HSE gives a Cd atom occupying an Al lattice site in wurtzite AlN (P6_3mc) (charge 0, spin 1/2, about C3v symmetry) an integrated spin density summed over all Al sites of 0.00 electrons, an integrated spin density summed over all Cd sites of 0.05 electrons and an integrated spin density summed over all N sites of 0.95 electrons.
r2SCAN on HSE06 geometries gives the Ga–Si complex (Ga_Al–Si_Al) in theta-Al2O3 (charge 0, spin 1/2, on the Al site with 4 O at a mean 1.77 Å and the Al site with 4 O at a mean 1.77 Å, about C1 symmetry) (remark: this charge is never the stable one) an integrated spin density summed over all Al sites of 0.05 electrons, an integrated spin density summed over all Ga sites of 0.24 electrons, an integrated spin density summed over all O sites of 0.46 electrons and an integrated spin density summed over all Si sites of 0.25 electrons.